| compound | symmetry | system | functional | magnetization M [μB/atom] | experimental value |
|---|---|---|---|---|---|
| Pd<sub>3</sub>Co | R-3m, rhombohedral | at p = 10 GPa | OFR2 | 0.72 | Pd3Co (phase not stated) at ambient pressure: saturation moment per atom 0.85 μB (extrapolated to 0 K and infinite field, magnetic induction) |